Simulation summary

r²SCAN gives a Zn atom (neighbours O at 2.09, 2.11, 2.11 and 2.28 Å; H at 1.61 Å; nearest metal Zn at 2.75 Å; 1.61 Å from the defect) at interstitial H (charge -1; as H on metal; nearest metals Zn at 1.6 Å, Zn at 1.8 Å, In at 2.7 Å, In at 2.7 Å and Zn at 3.2 Å) in amorphous InGaZnO4 (remark: such values missed their lab check; a learned potential made the glass; usually not the lowest form at this charge; includes a lasting rearrangement of the glass) a ⁶⁷Zn quadrupolar coupling constant C_Q of -12.3 MHz and a quadrupole asymmetry parameter η of 0.60.

HSE gives polar orthorhombic (Pca21) HfO2 with Sc on 12.5% of the cation sites and Ta on 12.5% of the cation sites (stress-free, one quasi-random Hf24Sc4Ta4O64 cell) (remark: not checked against measurements) a mean electronic dielectric constant of 4.51.

r2SCAN+rVV10 gives HfO₂ with the monoclinic P21/c structure and 6.25% cationic substitution by Si (+1% biaxial strain relative to the polar phase's (111) plane, lowest-energy orientation for this phase, one Hf₃₀Si₂O₆₄ SQS cell) (remark: the monoclinic phase is strongly distorted) a Born effective charge Z* of Si (average) of 3.84 e, a Born effective charge Z* of Hf (average) of 5.19 e and a Born effective charge Z* of O (average) of -2.55 e.

ωB97M-V/SMD//B3LYP-D4 with 12 explicit outer waters gives [Cu(CH₂N₅)(OH)(H₂O)₃]⁰(aq) (square pyramidal, doublet, ligand bound by 1 ring N; ligand, in any protonation state: 5-aminotetrazolate) a net IAO charge on the outer-sphere waters of -0.10 e.

r²SCAN gives an O atom (bonded to 3 In and 1 Ga; 3.96 Å from the defect) at interstitial H (charge +1; as a hydroxyl; nearest metals In at 2.3 Å, In at 2.6 Å, In at 2.7 Å, In at 2.7 Å and Ga at 3.0 Å) in amorphous InGaZnO_x (In/Ga/Zn molar ratio 2/2/1) (remark: not checked against measurements; a learned potential made the glass; includes a lasting rearrangement of the glass; without the cell's charged background, about 0.2 eV higher per unit of positive charge; with the core hole its sign may differ) an initial-state O 1s core-level binding energy shift relative to the O average in the defect-free film of -0.49 eV and an initial-state contribution to the O 1s binding energy shift, referenced to the same atom with no defect present of 0.04 eV.

PBE0-D3(BJ)//ωB97X-D3(BJ) gives the gas-phase dissociation CoMe(CO) → Co(CO) + CH3 (remark: not checked against measurements) a bond cleavage energy at 0 K of 2.80 eV.

B2GP-PLYP-D3(BJ)//ωB97X-D3(BJ) gives the gas-phase dissociative electron attachment e⁻ + SiMeF → SiMe⁻ + F (remark: not checked against measurements) a thermochemical reaction threshold ΔE(0 K) of 5.51 eV.

optB88-vdW//rev-vdW-DF2 predicts that scission of surface-bound Al(C₂H₅)F into surface-bound AlF and C₂H₅ on the Al/Rh termination of RhAl(110) (remark: this method puts whole depositions too far uphill) has a surface reaction energy ΔE, each adsorbate in its own cell of 0.28 eV.

harmonic transition-state theory on rev-vdW-DF2 gives the reaction Ru(tmm)(CO)3* → Ru(CH2C(CH)CH2)(CO)3* + H* on Ru(0001) precovered with 7.5 H per nm² (1.59 nm² cell, tmm: trimethylenemethane) (remark: this method missed its lab check on clean surfaces' barriers; an adsorbed state may be short-lived; may be too fast, as any rise to the separated fragments isn't counted) a log10(kf/s⁻¹) at 200 °C of 11.4, a log10(kf/s⁻¹) at 300 °C of 11.7 and a log10(kf/s⁻¹) at 400 °C of 12.0.

PBEsol ΔSCF on r2SCAN+rVV10 geometries gives an O atom (bonded to 3 Rh of the surface) of reacted N2O (split into N2 (on Rh) and O (on Rh)) on adsorbate-free Rh(111) (adsorbed at an areal density of 1.01/nm²) (remark: not checked against measurements; other products may be lower) an O 1s BE shift (after adding the work function of the surface without adsorbates, reference: O attached to N in N₂O vapor) of -6.38 eV.

r2SCAN with HSE06 band edges gives a substitutional Hf impurity at the Sc site in Al₇ScN₈ (space group #8) (ordered alloy) (remark: a further charge may be stable; this method missed its lab check) a most positive stable charge state of 1 e and a lowest stable net charge of 0.00 e.

RPBE on r2SCAN geometries predicts that Ir on Ta's site in amorphous Ta36Si14N50 (mean over sites) (remark: not checked against measurements; a learned potential made the glass; only 1 site gave a value) has a substitution energy relative to bulk Ir and bulk Ta of 1.53 eV.